interstitial O in amorphous InGaZnO4, charge -2, as an oxide ion, with O bonded to Ga at 1.83 Å, Zn at 1.97 Å, In at 2.15 Å / DFT (r2SCAN) (remark: a learned potential made the glass) / ω$_{max}$ of the defect (harmonic, host fixed): 640 1/cm / Bader charge q$_{Bader}$ of that O: -1.29 e